We ran ωB97X-D3(BJ) on the gas-phase protolysis Ir(CH2CHCHCH2)Cp + HCl → Ir(CH2CHCHCH2)Cl + CpH and found that its reaction entropy at 298 K and 1 bar is 49.9 J/(mol K) and its zero-point contribution to the reaction enthalpy is 6.6 kJ/mol.